Simulation summary

Task: estimate the DFT-r2SCAN result for a random substitutional alloy of Fe₂Mn₀.₂₅V₀.₇₅Al (#225) (remark: HSE06's gap comes out narrower than the semilocal one, so one of them is wrong).
Answer: average magnitude of the local Fe spin moment (atomic spheres) 0.07 μ_B and average magnitude of the local Mn spin moment (atomic spheres) 2.62 μ_B